| Formula | Space group | Case | Method | Remark | Result |
|---|---|---|---|---|---|
| 4H-SiC | - | Pt_Si center, Si(h) site, total magnetization 2 μ_B (q = 0) and 3 μ_B (q = -1) | DD-r²SCAN | the spin is unsure | offset ΔQ of the potential energy curve minima for charge states 0 and -1 0.68 amu^½ Å; max. atomic displacement, 0/-1 0.07 Å |
| Si | - | vanadium at an interstitial site, spin magnetic moments of 4 and 5 μB in charge states +1 and 0, respectively | HISS | the spin is unsure; this level is far from its measurements | offset ΔQ of the potential energy curve minima for charge states +1 and 0 0.56 amu^½ Å; max. atomic displacement, +1/0 0.03 Å |
| α-Al2O3 | R-3c | interstitial C, net spin 1 μB at charge +1 and 0 μB at charge 0, in a metastable form at charge 0 | HSE06 hybrid DFT | one charge is never the lowest (negative U) | offset ΔQ of the potential energy curve minima for charge states +1 and 0 5.11 amu^½ Å; max. atomic displacement, +1/0 0.99 Å |
| monoclinic HfO2 | P21/c | Lu on Hf's site, net spin 1 μB at charge 0 and 0 μB at charge -1 | HSE06 hybrid DFT | the same atoms are lower as another defect | offset ΔQ of the potential energy curve minima for charge states 0 and -1 3.12 amu^½ Å; max. atomic displacement, 0/-1 0.16 Å |